Computed values

monoclinic HfO2 in P2_1/c, N_i–N_i pair, defect charge -2, O site with CN = 3, C1 point symmetry by PBEsol at r²SCAN's lattice → bond length N-N (at the defect) 1.243 Å
β-Si3N4, point defect N_i, charge state 0, C1 symmetry, close to Cs by r2SCAN → bond length N-N (at the defect) 1.316 Å, net spin moment 1 μB